Simulation summary

Q: What does PBEsol give for Cu2InAlSe4 (Ama2)?
A: The formation energy is -0.47 eV/atom.

Q: What does PBEsol give for MnPdP (Pmmn) (spins 90° spiral)?
A: The volume is 12.8 Å³/atom.

Q: What does PBEsol give for Ti5Ta4Co (P4/mmm)?
A: The volume is 16.1 Å³/atom.

Q: What does HSE06 give for Na3TaF8 (sodium octafluorotantalate) (C2/c) (at 4 GPa)?
A: The calculated smallest direct gap is 6.779 eV.

Q: What does r2SCAN give for Fe5CoPd2Ni2 (P4/mmm) (+2% biaxial strain in the (001) plane)?
A: The volume is 12.5 Å³/atom.

Task: estimate the SOGGA result for Mn2FeCoNi2 (P3m1).
Answer: net magnetic moment 2.08 μB/atom

Task: estimate the r2SCAN result for Mg6Pd8BiAs (P2/m).
Answer: density 8.142 g/cm³, mean distance to the nearest neighbour 2.683 Å, lattice constant a 7.869 Å, lattice constant b 4.492 Å, lattice constant c 7.872 Å and β of the conventional cell 110.1 °

Task: estimate the HSE06 result for Au3Ni4In2 (C2/m) (-2% biaxial strain in the (001) plane).
Answer: calculated band gap 0.00 eV

Task: estimate the LDA result for SrTlO6Br (P312).
Answer: mean electron effective mass 0.48 m_e

Q: What does PBEsol give for NiRh3Co4 (P4mm) (-2.25% uniaxial strain along [110])?
A: The lattice constant a is 2.571 Å, the lattice constant c is 14.04 Å, the density is 10.79 g/cm³, the mean distance to the nearest neighbour is 2.481 Å, the shortest distance from Ni to its first shell of neighbours is 2.551 Å and the longest distance from Ni to its first shell of neighbours is 2.587 Å.

Q: What does PBEsol give for Cu2HgSiSTe3 (Cm)?
A: The volume is 25.0 Å³/atom.

Task: estimate the HISS result for TaRuPt4 (F-43m).
Answer: spin polarisation near the Fermi level -28.77 % and largest spin moment on one atom 2.261 μB